First-principles data

Q: What does ωB97M-V/SMD//B3LYP-D4 give for Al–N bond scission in aqueous Al(OH)2(H2O)-NHAl(OH)2(H2O), a molecular model of AlN, by H2O with the aid of NH3 (1 M etchant, +3 explicit H2O, hydrolytic cleavage) (remark: this method missed its lab check; the metal has fewer neighbors than in many solids, so may react far more easily than its film; the metal may hold too few waters; ωB97M-V's barriers on metals are below measured ones; forms with a further bridge, which can be much lower, were left out)?
A: The gas-phase electronic part of the Gibbs energy barrier at 25 °C is 53.0 kJ/mol, the continuum solvation part of the Gibbs energy barrier at 25 °C is 9.7 kJ/mol, the zero-point part of the Gibbs energy barrier at 25 °C is -10.1 kJ/mol, the thermal enthalpy part of the Gibbs energy barrier at 25 °C is -1.5 kJ/mol and the entropic (-TΔS) part of the Gibbs energy barrier at 25 °C is 1.7 kJ/mol.

Task: estimate the r2SCAN result for an O atom (neighbours Ga at 1.78 Å (which has 3 O), Ga at 1.91 Å (4 O), Ga at 2.11 Å (5 O); 2.77 Å from the defect) at an O vacancy holding two H (charge +1; as H2; the missing O was bonded to 1 In and 2 Ga; nearest metals Ga at 1.9 Å, Ga at 2.2 Å, In at 2.4 Å, Ga at 3.3 Å and Ga at 3.6 Å) in amorphous oxide of In and Ga in the atomic ratio 1:5 (remark: not checked against measurements; a learned potential made the glass; this form is never the stable one in HSE06).
Answer: isotropic ¹⁷O hyperfine coupling -17.0 MHz, principal ¹⁷O hyperfine value (smallest in size) -10.9 MHz, principal ¹⁷O hyperfine value (middle in size) -11.0 MHz and principal ¹⁷O hyperfine value (largest in size) -29.1 MHz

Task: estimate the CCSD(T)//PBE0-D3(BJ) result for the gas-phase reaction NbBr2 → NbBr + Br (remark: not checked against measurements).
Answer: bond dissociation enthalpy at 298 K 436.6 kJ/mol

Q: What does r²SCAN+rVV10 give for the reaction HfCl4 → HfCl3* + Cl* at a full inhibitor layer of hexanethiol (bound by HexSH + OH* → C6H13S* + H2O; 4.2 per nm²), less one molecule per cell, on a-HfO2 (6.7 OH/nm²) (1.19 nm² supercell) (remark: not checked against measurements; an unconfirmed saddle; one patch of a glass that a learned potential made)?
A: The transition-state energy (relative to the separated reactants) is -0.87 eV, the activation barrier (from the adsorbed state) is 1.05 eV and the shift of the transition-state energy by the inhibitor (inhibited less uninhibited surface, each at its best site) is 1.40 eV.

Q: What does LDA on r²SCAN+rVV10 geometries give for a free-standing (001) film of 3 cation layers cut from polar orthorhombic (Pca21) Hf0.5Zr0.5O2 (polar axis c, Hf and Zr in alternate planes, bare) (remark: not checked against measurements)?
A: The energy of the crystal that it was cut from relative to the bulk monoclinic (P21/c) phase is 43.9 meV per cation.

Q: What does transition-state theory on optB88-vdW//r²SCAN+rVV10 give for the reaction MoCl5 → MoCl4* + Cl* at a full inhibitor layer of methanesulfonic acid (bound by MeSO3H + OH* → CH3SO3* + H2O; 3.6 per nm²), less one molecule per cell, on a-Al2O3 (7.2 OH/nm²) (1.11 nm² surface unit cell, gas-phase pressure of 10 Pa) (remark: not checked against measurements; an unconfirmed saddle; one patch of a glass that a learned potential made; the slab has a lower form; with estimated vibrations)?
A: The log10 of the rate constant of the reaction from the adsorbed state in s⁻¹ (400 °C) is 6.3.

Task: estimate the r2SCAN result for sulfur at a substitutional site in niobium (Im-3m, #229).
Answer: relaxation volume (216-site supercell) -4.9 Å³, distance from the defect atom to the nearest Nb atom 2.50 Å, displacement of the S defect atom from the center of its site 0.54 Å and Bader charge of the S defect atom -1.31 e

Q: What does LC-ωPBE-D3(BJ)/SMD//B3LYP-D4 give for Si–C bond cleavage in Si(OH)2F-CH2SiH3 (SiC or SiCO cluster model) via acid hydrolysis with H3O⁺ in water (with 3 extra water molecules treated explicitly, 1 mol L⁻¹ etchant, direct pathway involving no adduct) (remark: this method missed its lab check; probably too high, as the hydronium must stay beside the bond)?
A: The Gibbs energy barrier at 25 °C (largest rise from the reactants or any minimum reached first) is 176.9 kJ/mol and the log10 of the Eyring rate per bond in s⁻¹ (25 °C, 1 mol/L of etchant) is -18.2.

Task: estimate the transition-state theory on r²SCAN-D4//PBE0-D3(BJ) result for the gas-phase reaction Rh(EtCp)(C2H4)2 + H2 → RhH(C2H4)2 + EtCpH (remark: not checked against measurements; the saddle lies below the separated products; oxidative addition wasn't searched).
Answer: log10 of the rate per molecule in s⁻¹ under 100 Pa of the co-reactant (200 °C) -12.3, log10 of the rate per molecule in s⁻¹ under 100 Pa of the co-reactant (300 °C) -9.5 and log10 of the rate per molecule in s⁻¹ under 100 Pa of the co-reactant (400 °C) -7.5

Task: estimate the PBE0-D3(BJ)//ωB97X-D3(BJ) result for the C2F⁻ + H dissociation channel of electron attachment to an isolated C2HF molecule (parent molecule: fluoroacetylene) (remark: not checked against measurements).
Answer: thermochemical threshold energy at 0 K 2.55 eV

Task: estimate the r2SCAN result for one chlorine atom introduced into the amorphous Ru50Ta50 structure (in one cell, at the most stable site, with nearby atoms Ru 2.37, Ru 2.48, Ta 2.48, Ru 2.51, Ta 2.62, Ta 2.70 Å away, without zero-point energy) (remark: not checked against measurements; a site's energy may be too low, if the glass itself settled; a learned potential made the glass).
Answer: solution energy at the most stable site (per atom, from Cl2 gas) 0.65 eV

Q: What does HSE06 on r²SCAN geometries give for Co_i in a-SiN:H ([H] = 20 at.%) (charge state 0, ground-state site in each structural model, averaged over models) (remark: not checked against measurements; the glass is a bond-switching model; the glass settled further in some cells)?
A: The solution energy (against a free Co atom) is -1.85 eV.

Q: What does rev-vdW-DF2 give for an antiparallel-stacked SnSe2 bilayer in the AbC AcB configuration (registry given bottom first, anions in caps, symmetric dual-gate FET doping, electronic T = 300 K, frozen ions, top-minus-bottom vacuum offset with both sides extrapolated to the slab center (halfway between the outermost atoms)) (remark: the same calculation in r2SCAN+rVV10 missed its lab check)?
A: The electrostatic potential step with 3×10¹³ holes per cm² is 13.5 mV, the electrostatic potential step with 1×10¹³ holes per cm² is 22.9 mV, the electrostatic potential step with 0.3×10¹³ holes per cm² is 28.6 mV, the electrostatic potential step with no carriers is 31.7 mV, the electrostatic potential step with 0.3×10¹³ electrons per cm² is 26.8 mV and the electrostatic potential step with 1×10¹³ electrons per cm² is 16.4 mV.

Task: estimate the rev-vdW-DF2 result for the band of the rock of CH3 bonded to Si (mixed with the antisymmetric Si-C stretch of CH3 bonded to Si; the 2nd highest in wavenumber of 3 such; 6 modes per cell) on amorphous SiO2 with 2.1 OSiMe3 and 2.1 OH per nm² (1.5 nm² cell) (remark: not checked against measurements; one small patch, and a learned potential made the glass).
Answer: infrared intensity (per cell, field normal to the surface) 36 km/mol

Q: What does LAK on r²SCAN geometries give for InGaZnO4 (R3m) with Sr on 25% of the Zn sites (3.1×10²¹ cm⁻³) (crystal with Ga and Zn in separate layers, periodic array of neutral dopants, at the undoped r2SCAN lattice, no spin-orbit coupling) (remark: not checked against measurements)?
A: The band velocity relative to the undoped band's (corrected for the array's band folding, conduction band, at the level that one electron per dopant would reach) is 1, the spectral weight kept by the unfolded band (conduction band, at the level that one electron per dopant would reach) is 89 %, the share of the band on Sr (conduction band, at the level that one electron per dopant would reach) is 1.1 % and the share of the band on the replaced atom before doping (conduction band, at the level that one electron per dopant would reach) is 2.0 %.

Task: estimate the r2SCAN result for a defect pair of antisite zinc on the gallium sublattice and a missing oxygen atom in IGZO (P2/m, #10) (cation-ordered phase, lowest-total-energy configuration at each defect charge) (remark: not checked against measurements).
Answer: lowest principal value of the elastic dipole (positive if it expands the crystal) (charge +1, Fermi level at the valence band top) 3.6 eV, middle principal value of the elastic dipole (positive if it expands the crystal) (charge +1, Fermi level at the valence band top) 4.4 eV and highest principal value of the elastic dipole (positive if it expands the crystal) (charge +1, Fermi level at the valence band top) 7.6 eV